{"formula": "NiMg2O3", "sg": "P-3m1", "xc": "DFT-r2SCAN", "electron effective mass [mₑ]": 1.61}
{"formula": "WCs4O5", "sg": "I4", "xc": "AM05", "electron effective mass [mₑ]": 0.52}
{"formula": "LiSeAsS", "sg": "Cm", "case": "+1% biaxial strain in the (100) plane", "xc": "DFT-r2SCAN", "electron effective mass [mₑ]": 0.12}
{"formula": "YScN2", "sg": "C2/m", "xc": "DFT-r2SCAN", "remark": "doubtful", "electron effective mass [mₑ]": 0.23}
{"formula": "AlGa7Te2Se6", "sg": "P3m1", "case": "+2% [1-100] uniaxial strain", "xc": "r2SCAN+D3(BJ)", "electron effective mass [mₑ]": 0.43}
{"formula": "GeH3Cl", "sg": "Cmc21", "xc": "r2SCAN+D3(BJ)", "electron effective mass [mₑ]": 0.56}
{"formula": "perfluoropentacene", "sg": "P21/c", "xc": "HSE12", "electron effective mass [mₑ]": 3.04}
{"formula": "BaSeCl", "sg": "C2/m", "xc": "DFT-HSE06", "electron effective mass [mₑ]": 0.98}
{"formula": "NbCoSr2O6", "sg": "Fm-3m", "xc": "DFT-r2SCAN", "remark": "doubtful", "electron effective mass [mₑ]": 0.53}
{"formula": "β-lead(II) oxide", "case": "+0.8% [001] uniaxial strain", "xc": "GLLB-SC", "electron effective mass [mₑ]": 0.42}
{"formula": "C2N2O6Se2", "sg": "C2/c", "case": "fixed C2N2O6S2 cell", "xc": "DFT (LDA)", "electron effective mass [mₑ]": 1.18}
{"formula": "Ti2ZrHfO8", "sg": "Cm", "case": "ε_biax = -0.8% in the (001) plane", "xc": "DFT-PBEsol", "electron effective mass [mₑ]": 0.82}
{"formula": "TaLaN2O", "sg": "P3221", "xc": "DFT-r2SCAN", "electron effective mass [mₑ]": 0.37}
{"formula": "SnMn3STe3", "sg": "P3m1", "xc": "DFT-r2SCAN", "electron effective mass [mₑ]": 1.53}
{"formula": "Ga2SSe2", "sg": "Cc", "xc": "DFT-PBEsol", "electron effective mass [mₑ]": 0.17}
{"formula": "K2GeBr4", "sg": "I4/mmm", "xc": "DFT-PBEsol", "electron effective mass [mₑ]": 0.16}